First-principles data

Calculations on Na3NdEr2Te6 [C2/m] with r2SCAN+rVV10 yield a hole mass (along a) of 0.38 m_e, a hole mass (along b) of 0.38 m_e and a hole mass (normal to the ab plane) of 2.3 m_e.
With r2SCAN+rVV10, we obtain for (H3O)(HF)F [P21/c] a hole mass (at 21° from [101]) of 4.0 m_e, a hole mass (along b) of 5.2 m_e and a hole mass (at 30° from a) of 16 m_e.
With r2SCAN+rVV10, we obtain for RbNaThCl6 [P-31c] a hole mass (in the ab plane) of 25 m_e and a hole mass (along c) of 16 m_e.
With r2SCAN+rVV10, we obtain for C21H21NO [P1] a hole mass (along a) of 3.6 m_e.
With r2SCAN meta-GGA, we obtain for TiP2O7 [P21] a hole mass (at 4° from a) of 4.1 m_e, a hole mass (along b) of 14 m_e and a hole mass (at 4° from the normal to the ab plane) of 24 m_e.
With r2SCAN+rVV10, we obtain for Rb4OTe [Cmcm] a hole mass (along c) of 4.2 m_e, a hole mass (along a) of 15 m_e and a hole mass (along b) of 32 m_e.
With r2SCAN+rVV10, we obtain for Cs2NiTe2 [Immm] a hole mass (along b) of 1.4 m_e, a hole mass (along a) of 1.6 m_e and a hole mass (along c) of 5.5 m_e.
With r2SCAN meta-GGA, we obtain for Na6W6O19(SeO3)2 [C2] a hole mass (along b) of 17 m_e.
Calculations on KLiThSe3 [Cmcm] with r2SCAN+rVV10 yield a hole mass (along a) of 1.5 m_e, a hole mass (along b) of 1.7 m_e and a hole mass (along c) of 3.9 m_e.
Calculations on Zn2TcBr8 [C2/m] with r2SCAN+rVV10 yield a hole mass (along b) of 1.1 m_e, a hole mass (at 17° from [101]) of 5.4 m_e and a hole mass (at 23° from [10−1]) of 9.2 m_e.
Calculations on KVO2(SO4) [P212121] with r2SCAN meta-GGA yield a hole mass (along b) of 23 m_e and a hole mass (along c) of 38 m_e.
Calculations on Y2MnO2Se2 [P-4m2] with r2SCAN meta-GGA yield a hole mass (in the ab plane) of 0.89 m_e.
Calculations on Sr2PdO3 [Immm] with r2SCAN meta-GGA yield a hole mass (along b) of 0.65 m_e and a hole mass (along a) of 6.2 m_e.
With r2SCAN+U+rVV10, we obtain for CsMnTiBr6 [C2] a hole mass (along a) of 2.4 m_e and a hole mass (along c) of 48 m_e.
With r2SCAN+rVV10, we obtain for C10H18O2 [P21] a hole mass (along b) of 6.0 m_e and a hole mass (along a) of 8.7 m_e.
With r2SCAN+U, we obtain for Co(SO4)F [P-1] a hole mass (at 17° from [10−1]) of 2.6 m_e, a hole mass (at 13° from [110]) of 5.1 m_e and a hole mass (at 23° from [01−1]) of 8.9 m_e.